Computed values

a-InGaZnO4 obtained at a quenching rate of 3 K ps⁻¹, O atom (bonded to 2 In and 1 Ga; 2.83 Å from the defect) at an O vacancy (charge +2; the missing O was bonded to 1 In and 2 Ga; nearest metals Ga at 2.4 Å, Zn at 2.7 Å, Ga at 2.7 Å, In at 2.8 Å and Zn at 2.8 Å) by DFT-r2SCAN (remark: not checked against measurements; a learned potential made the glass; without the cell's charged background, about 0.2 eV higher per unit of positive charge; with the core hole its sign may differ) -> initial-state O 1s binding-energy shift (relative to its element's mean in the defect-free film) 0.02 eV, initial-state O 1s binding-energy shift (relative to the same atom without the defect) 0.04 eV
amorphous SiO2 dried to 1.4 free OH per nm², with strained Si atoms exposed, reaction O-H* + SnCl4 → O-SnCl3* + HCl, surface cell area 1.45 nm² by HSE06-D3(BJ)//r2SCAN+rVV10 (remark: r2SCAN+rVV10 missed its lab check on barriers; one patch of a glass that a learned potential made; the slab has a lower form) -> activation barrier (from the adsorbed state) 1.07 eV, transition-state energy (relative to the separated reactants) 0.10 eV